cubic gallium phosphide (GaP) (space group #216), three-layer (111) twin lamella, both interfaces combined, period 57 Å
functional: HSE06 on r²SCAN geometries
remark: not checked against measurements
calculated reference band gap, defect-free bulk: 2.258 eV

hexagonal germanium (Ge) (space group #194), cubic stacking inclusion, four layers thick, on (0001), both interfaces combined, period 59 Å
functional: HSE06 on r²SCAN geometries
remark: not checked against measurements
calculated reference band gap, defect-free bulk: 0.397 eV

cubic indium phosphide (InP) (space group #216), intrinsic SF on (111), in-plane biaxial strain of −2% (negative = compressive), periodic array with 48 Å spacing
functional: HSE06 on r²SCAN geometries
remark: not checked against measurements
calculated reference band gap, defect-free bulk: 1.414 eV

ZnTe (space group F-43m), extrinsic stacking fault on (111), repeated every 57 Å
functional: HSE06 on r²SCAN geometries
calculated reference band gap, defect-free bulk: 2.238 eV

cubic silicon carbide (SiC) (space group #216), (111) CTB, rotational twin, 3% compressive strain normal to the plane, including the work against the corresponding constant stress, periodic images 34 Å apart
functional: HSE06 on r²SCAN geometries
remark: not checked against measurements
calculated reference band gap, defect-free bulk: 1.979 eV

AlP (space group F-43m), inclusion of four hexagonally stacked layers on (111), both faces together, repeated every 51 Å
functional: HSE06 on r²SCAN geometries
remark: not checked against measurements
calculated reference band gap, defect-free bulk: 2.281 eV

cubic aluminum nitride (AlN) (space group #216), (110) antiphase domain boundary with a lateral shift, rigidly shifted along the boundary plane from the ideal structure, periodicity 30 Å
functional: HSE06 on r²SCAN geometries
remark: not checked against measurements
calculated reference band gap, defect-free bulk: 4.544 eV

cubic zinc selenide (ZnSe) (space group #216), three-layer (111) twin lamella, both interfaces combined, period 59 Å
functional: HSE06 on r²SCAN geometries
remark: not checked against measurements
calculated reference band gap, defect-free bulk: 2.420 eV

cubic carbon (C) (space group #227), three-layer (111) twin lamella, both interfaces combined, period 49 Å
functional: HSE06 on r²SCAN geometries
remark: not checked against measurements
calculated reference band gap, defect-free bulk: 5.296 eV

CdS (space group F-43m), extrinsic stacking fault on (111), repeated every 54 Å
functional: r2SCAN
remark: not checked against measurements
calculated reference band gap, defect-free bulk: 1.550 eV

cubic indium arsenide (InAs) (space group #216), three-layer (111) twin lamella, both interfaces combined, period 53 Å
functional: HSE06 on r²SCAN geometries
remark: not checked against measurements; the cell has little or no gap
calculated reference band gap, defect-free bulk: 0.345 eV

cubic boron arsenide (BAs) (space group #216), intrinsic SF on (111), ε⊥ = +3% (tension positive), energies as enthalpies at the resulting constant normal stress, period 48 Å
functional: TASK on r²SCAN geometries
remark: not checked against measurements
calculated reference band gap, defect-free bulk: 1.533 eV

AlAs (space group F-43m), coherent twin boundary on (111), a rotation twin, under 3% tensile strain along the plane's normal, counting the work against that constant stress, repeated every 34 Å
functional: TASK on r²SCAN geometries
remark: not checked against measurements
calculated reference band gap, defect-free bulk: 2.411 eV

cubic boron nitride (BN) (space group #216), (111) CTB, rotational twin, 3% compressive strain normal to the plane, including the work against the corresponding constant stress, periodic images 34 Å apart
functional: HSE06 on r²SCAN geometries
remark: not checked against measurements
calculated reference band gap, defect-free bulk: 5.700 eV

cubic zinc sulfide (ZnS) (space group #216), (111) extrinsic stacking fault, repeat distance 50 Å
functional: r2SCAN
remark: not checked against measurements
calculated reference band gap, defect-free bulk: 2.709 eV

cubic aluminum antimonide (AlSb) (space group #216), intrinsic SF on (111), εxx = εyy = +2% with x and y in the plane, one per 49 Å in a periodic cell
functional: r2SCAN
remark: not checked against measurements
calculated reference band gap, defect-free bulk: 1.205 eV

hexagonal indium nitride (InN) (space group #186), inversion boundary (IDB* model) with (11-20) boundary plane, repeat distance 30 Å
functional: HSE06 on r²SCAN geometries
remark: not checked against measurements
calculated reference band gap, defect-free bulk: 0.676 eV

cubic lead selenide (PbSe) (space group #225), cation-plane coherent twin interface on (111), repeat distance 28 Å
functional: HSE06 on r²SCAN geometries
remark: not checked against measurements
calculated reference band gap, defect-free bulk: 0.786 eV

cubic gallium arsenide (GaAs) (space group #216), (111) CTB, rotational twin, 3% compressive strain normal to the plane, including the work against the corresponding constant stress, periodic images 35 Å apart
functional: HSE06 on r²SCAN geometries
remark: not checked against measurements
calculated reference band gap, defect-free bulk: 1.356 eV

cubic beryllium telluride (BeTe) (space group #216), three-layer (111) twin lamella, both interfaces combined, period 59 Å
functional: HSE06 on r²SCAN geometries
remark: not checked against measurements
calculated reference band gap, defect-free bulk: 2.690 eV

BeSe (space group F-43m), twin lamella three spacings thick on (111), both faces together, repeated every 54 Å
functional: HSE06 on r²SCAN geometries
remark: not checked against measurements
calculated reference band gap, defect-free bulk: 3.487 eV

hexagonal beryllium oxide (BeO) (space group #186), (0001) intrinsic stacking fault with ...ABABCACA... stacking, in-plane biaxial strain of −2% (negative = compressive), periodic array with 48 Å spacing
functional: TASK on r²SCAN geometries
remark: not checked against measurements
calculated reference band gap, defect-free bulk: 10.212 eV

Si (space group Fd-3m), intrinsic stacking fault on (111), under 2% tensile biaxial strain in the plane, repeated every 44 Å
functional: TASK on r²SCAN geometries
remark: not checked against measurements
calculated reference band gap, defect-free bulk: 0.898 eV

hexagonal cadmium selenide (CdSe) (space group #186), inversion boundary (IDB* model) with (10-10) boundary plane, rigidly shifted along the boundary plane from the ideal structure, periodicity 30 Å
functional: HSE06 on r²SCAN geometries
remark: not checked against measurements
calculated reference band gap, defect-free bulk: 1.545 eV